Computed values

When TiNbSn [P6_3/mmc, hexagonal] is calculated with r2SCAN meta-GGA, the free-carrier plasma energy without interband screening is 3.73 eV, the lowest of the three principal unscreened plasma energies is 3.16 eV, the lowest-energy plasmon is 17.96 eV, the solar absorptance α_s (opaque) is 43 %, the fraction of daylight transmitted by a 10-nm-thick film is 21 % and the width of the hyperbolic region is 0.00 eV.
When Zr5Si3S [P6_3/mcm, hexagonal] is calculated with r2SCAN meta-GGA, the free-carrier plasma energy without interband screening is 2.64 eV, the lowest of the three principal unscreened plasma energies is 2.31 eV, the lowest-energy plasmon is 18.12 eV, the solar absorptance α_s (opaque) is 48 %, the fraction of daylight transmitted by a 10-nm-thick film is 24 % and the width of the hyperbolic region is 0.00 eV.